Crystal; Space group; System; Theory; E − E_ref per 21-atom cell (ref. = spin state with local moments up to 0.71 μB and a summed moment of 1.64 μB) [eV]
CoSi; #198; unsupported 1.1-nm-thick nanosheet with (100) faces, made, 20 atomic layers, both faces Co/Si-terminated and cut 0.87 Å above the next Co/Si layer, with 5.2 O atoms/nm² adsorbed in an ordered layer on the top face, in a competing spin state with moments of up to 0.72 μB that sum to 1.26 μB; RPBE on rescaled r2SCAN geometries; 0.003